formula, case, functional, remark, result
"TiCl4 adsorbed on bare tetragonal W2N(001), of the β-Mo2N type", "coverage 0.68 per nm², intact", rev-vdW-DF2, "the same calculation in r2SCAN+rVV10 missed its lab check; the surface is metastable, as it has a lower form", E_ads (negative for stable adsorption) -4.80 eV
α-cristobalite SiO2(101) (4.9 single silanols per nm²) with adsorbed HCOOH, "intact molecule, surface coverage 0.61 nm^-2", ωB97M-V//r²SCAN+rVV10, the same calculation in r2SCAN+rVV10 missed its lab check, E_ads (negative for stable adsorption) -0.79 eV
"GeCl4 adsorbed on hydroxylated monoclinic ZrO2(-111), with 4.5 bridging OH per nm²", "coverage 0.75 per nm², intact", ωB97M-V//r²SCAN+rVV10, not checked against measurements; a bond of the surface opens, E_ads (negative for stable adsorption) -2.07 eV
"BMe3 adsorbed on Si(100)-(2×1), with one H on each dimer atom", "coverage 0.85 per nm², intact", r²SCAN+rVV10, not checked against measurements, E_ads (negative for stable adsorption) -0.28 eV
"SiMe2(NMe2)2 adsorbed on fluorinated monoclinic HfO2(001), with 7.6 bridging F per nm²", "coverage 0.95 per nm², intact", HSE06-D3//r²SCAN+rVV10, "not checked against measurements; one of several forms of this termination; the surface is metastable, as it has a lower form", E_ads (negative for stable adsorption) -1.35 eV
CH3C(CH2)CH3 adsorbed on Ru(10-15), -, optB88-vdW//rev-vdW-DF2, the same calculation in rev-vdW-DF2 missed its lab check, adsorption energy (negative values indicate binding) -1.77 eV; ΔE_form (ref. CH4(g) and H2(g)) 1.50 eV
"NH3 adsorbed on GaN(0001), with NH2 on three in four of the top Ga atoms and NH3 on the rest", "coverage 0.95 per nm², intact", RPA+rSE@PBEsol//r²SCAN+rVV10, not checked against measurements; the slab has an unscreened polarization field, E_ads (negative for stable adsorption) -0.27 eV
HF on fluorinated α-Al2O3(1-102) with a terminal F coverage of 8.2 nm⁻² and a bridging F coverage of 8.2 nm⁻², "intact molecule, surface coverage 0.82 nm^-2", RPBE-D3//r²SCAN+rVV10, "not checked against measurements; partly dissociated, with a bond stretched by over 18%; the surface is metastable, as it has a lower form; a bond of the surface opens", E_ads (negative for stable adsorption) -1.09 eV